Formula & Symmetry & Case & Theory & Result & experiment \\
\hline
chalcopyrite cadmium tin arsenide & - & - & HSE06 & calculated direct band gap 0.21 eV; calculated Eg (with SOC) 0.12 eV & band gap 0.26 eV (chalcopyrite), band gap 0.26 eV (chalcopyrite, 298 K) \\
trigonal TaMn3 & P3m1 & - & r2SCAN & density 10.23 g/cc; energy above the convex hull of competing phases 22 meV per atom; energy of cohesion 4.45 eV/atom; density of states at the Fermi level 0.62 per eV per atom & - \\
monoclinic PrTa3O9 & P21/m & - & r2SCAN & density 8.73 g/cc; energy above the convex hull of competing phases -3 meV per atom & - \\
tetragonal Ta5Se2 & I4/mmm & - & vdW-DF3-opt2 & E_form -0.40 eV/atom & - \\
tetragonal ordered Mg0.75Cd0.25S & P-4m2 & - & HSE06 & calculated bandgap 3.70 eV & - \\
tetragonal AgCuHgSiSe4 & I-4 & Ni_i & r2SCAN, against HSE06's band edges & donor depth below Ec 0.16 eV; deepest defect energy level (above the VBM or below the CBM, whichever is closer) 0.16 eV & - \\
orthorhombic KTiTaO5 & Pnma & - & r2SCAN & elongation of the equilibrium morphology 1.14; equilibrium morphology flatness 2.22; percentage area of the main crystallographic form in the equilibrium habit 52 %; ⟨γ⟩_Wulff 0.57 J m⁻²; energy of formation of a 5 nm nanocrystal -2.982 eV/atom; Wulff shape sphericity Ψ 0.79 & - \\
monoclinic AgMgInSe3 & Cm & - & HSE06 & calculated bandgap 1.21 eV & - \\
orthorhombic Ge3Te4 & P212121 & - & r2SCAN+rVV10 & net magnetic moment μ 0.00 Bohr magnetons per atom & - \\
cubic WRu2Be & Fm-3m & element: Be & r2SCAN, harmonic & r2SCAN wavenumber of the lowest Γ-point optical phonon (negative when imaginary) 174 cm^-1; highest Γ-point phonon frequency without LO-TO splitting (r2SCAN) 355 cm^-1; DFT (r2SCAN) frequency of the lowest-lying period-doubling lattice mode (imaginary taken as negative) 104 cm^-1; most negative vibrational frequency with the r2SCAN meta-GGA (0 if all frequencies are real) 0 cm^-1; upper limit of the r2SCAN phonon spectrum 395 cm^-1; phonon DOS centroid (r2SCAN) 231 cm^-1 & - \\
monoclinic SrZnAl(001) surface & C2/m & - & RPBE & RPBE molecular adsorption energy of N2 -0.13 eV & - \\
pyrochlore Mn2In2O7 & - & ion: Cu, by: interstitial, directions: 1 & a learned potential (on structures that it relaxed and DFT didn't) & ML-potential diffusion barrier for interstitial copper along the most favourable path 1.391 eV & - \\
hexagonal PmCu3(10-10) surface & P63/mmc & - & r2SCAN & E_ads of H2O (r2SCAN) -0.89 eV; E_ads of NH3 (r2SCAN) -0.92 eV; adsorption energy of H2O relative to that of NH3 at the r²SCAN level 0.023 eV & - \\
orthorhombic Ba4Rh & Cmmm & - & r2SCAN+rVV10 & net magnetic moment μ 0.00 Bohr magnetons per atom & - \\
columbite-type MgV2O6 & Pbcn & (010) surface & r2SCAN & γ_surf 0.65 J m⁻² & - \\
CuAl2-type Zr2Ni & - & - & r2SCAN & density 7.29 g/cc; energy above the convex hull of competing phases -1 meV per atom; energy of cohesion 5.65 eV/atom; density of states at the Fermi level 0.94 per eV per atom & density 7.234 g/cm³ (single crystal, 293 K) \\